[r2SCAN molecular dynamics] NH₂- and NH-containing a-Si₃N₄ in a rearranged atomic configuration, one impact of a neutral 25 eV H atom, normal incidence, impact line 1.12 Å from a N atom 4.2 Å below the top and 0.41 Å from a Si atom 5.2 Å below the top, slab at 0 K, at peak force on the projectile (remark: one trajectory, not a mean; a learned potential made the glass): force on the projectile = 70.4 eV/Å, distance from the projectile to the nearest Si atom = 0.78 Å, kinetic energy of the projectile = 6.47 eV
[r2SCAN molecular dynamics] TiN(111), with a full layer of O in the places of the next N, one impact of a neutral 25 eV Ar atom, 0° incidence, line of flight 0.46 Å from O located 0.9 Å above the top and 1.34 Å from Ti located at the top, surface temperature 0 K, at the frame of greatest force on the projectile (remark: one trajectory, not a mean): force on the projectile = 23.4 eV/Å, distance from the projectile to the nearest O atom = 1.60 Å, depth of the projectile (below the host's highest atom, negative above it) = -2.00 Å, kinetic energy of the projectile = 9.60 eV
[r2SCAN molecular dynamics] two-dimensional WSe₂ monolayer, one impact of a neutral 25 eV H atom, perpendicular impact, aimed 0.51 Å laterally from a surface Se at the very top and 1.48 Å from a W atom 1.7 Å beneath the top, 0 K slab, at the instant of greatest force on the projectile (remark: the pseudopotentials make the closest collision's repulsion too low; one trajectory, not a mean): force on the projectile = 110.8 eV/Å, distance from the projectile to the nearest Se atom = 0.74 Å, depth of the projectile (below the host's highest atom, negative above it) = -0.24 Å, kinetic energy of the projectile = 0.91 eV